Calculated properties

zinc-blende CdS [F-43m] | DFT (PBE) | shear modulus (VRH average) 17.35 GPa | Hill Young's modulus E$_H$ 46.96 GPa | elastic stiffness constant C$_{11}$ 66.44 GPa | elastic stiffness constant C$_{12}$ 46.95 GPa | elastic stiffness constant C$_{44}$ 25.51 GPa; vs lab value: CdS (P63mc): shear modulus = 15 GPa, Young's modulus = 45 GPa
Fe$_5$Co$_4$Ni [P4/mmm] | EAM (force field) | shear modulus (VRH average) 62.71 GPa | Hill Young's modulus E$_H$ 168.0 GPa | elastic stiffness constant C$_{11}$ 203.1 GPa | elastic stiffness constant C$_{12}$ 160.1 GPa | elastic stiffness constant C$_{13}$ 160.1 GPa | elastic stiffness constant C$_{33}$ 202.9 GPa
InGaPAs [Pmm2] | PET-OMat-S (machine-learned potential) | shear modulus (VRH average) 33.55 GPa | Hill Young's modulus E$_H$ 84.64 GPa | ν$_{VRH}$ 0.261 | empirical Vickers hardness estimate 5.066 GPa | polycrystalline P-wave velocity 4.646 km s⁻¹ | S-wave velocity of the polycrystalline material 2.641 km s⁻¹
In$_2$GaSb$_2$P [Cm] | PET-MAD-S 1.6 (machine-learned potential) | shear modulus (VRH average) 27.29 GPa | Hill Young's modulus E$_H$ 69.42 GPa | ν$_{VRH}$ 0.272 | empirical Vickers hardness estimate 4.121 GPa | polycrystalline P-wave velocity 4.024 km s⁻¹ | S-wave velocity of the polycrystalline material 2.252 km s⁻¹